formula	space group	case	method	remark	result
B5 Mo3 Nb1	No. 141	-	r2SCAN	-	shear modulus 214 GPa; Young's modulus 525 GPa
Li4Ta3Mo4Re3N16	Amm2	(210) surface	PBEsol	-	work function 4.11 eV
V2W	I4/mmm	-	r2SCAN	-	formation energy -0.05 eV per atom
As2 Ho1 Ni4	No. 136	-	r2SCAN	-	bulk modulus 164 GPa
Tm2Pt2O7	Fd-3m	-	r2SCAN+rVV10	-	volume 11.6 Å³ per atom
rhenium monosilicide	No. 198	-	r2SCAN	-	net magnetic moment 0.00 μB per atom
Au1 Er1 Mg1	No. 189	-	r2SCAN	-	formation energy -0.74 eV per atom
Cs2 F1 H5 Rb1 Y1	No. 107	-	r2SCAN+U, at the ground state's structure	-	estimated depth of Ce³⁺'s 5d level below the conduction band 0.79 eV
In2 N12 Sn5 Zn5	No. 7	O substitutional on N	the study of a defect (r2SCAN+rVV10, against HSE06's band edges)	-	defect's formation energy in mid-gap, under the growth that favours it -0.44 eV
Fe4 Mn1 Si2 Ti1	No. 166	-	r2SCAN	-	bulk modulus 241 GPa
La5 Se7	No. 12	-	r2SCAN	-	net magnetic moment 0.00 μB per atom
O2 S1 Se1 Zr2	No. 129	-	r2SCAN+rVV10	-	volume 14.3 Å³ per atom
Be1 Co2 Ti1	No. 225	-	r2SCAN	-	volume 10.6 Å³ per atom
Cd1 Cu2 Ge1 O4	No. 15	(001) facet	r2SCAN	-	ionization potential 4.86 eV
La2 Ni3	No. 63	(010) facet	RPBE	on (010), next to La and Ni	barrier to splitting gaseous N2 in RPBE 0.13 eV; barrier to splitting adsorbed N2 in RPBE 1.28 eV; transition-state energy for splitting N2 in RPBE 0.13 eV; energy of N2's fragments side by side in RPBE -2.12 eV
Al6 Cs1 K1 N4 O4	No. 21	-	r2SCAN+rVV10	-	density 3.84 g/cm³; cohesive energy 5.53 eV/atom
rubidium hexaiodoplatinate(IV)	No. 225	(331) facet	r2SCAN	perhaps lowered by a distortion	surface energy 0.09 J/m²
Li2BeNb2O5	R3m	-	r2SCAN	-	net magnetic moment 0.00 μB per atom
Bi4 Mn2 Ni2 Rh1	No. 84	-	r2SCAN	-	formation energy -0.04 eV per atom
Ni2 Sn5	No. 129	-	r2SCAN	-	shear modulus 34 GPa; Young's modulus 90 GPa
Mg9 P20 Pd1 Si10	No. 82	-	r2SCAN	-	formation energy -0.49 eV per atom
Al12 Co16 Li1 Na1 Si4 Sr4	No. 123	-	r2SCAN	-	formation energy -0.45 eV per atom
Ag1 Ba1 O6 Sb1 Zr1	No. 129	-	r2SCAN	-	net magnetic moment 0.00 μB per atom
Hf1 O6 Sr2 Ti1	No. 7	(010) facet	r2SCAN	-	ionization potential 6.44 eV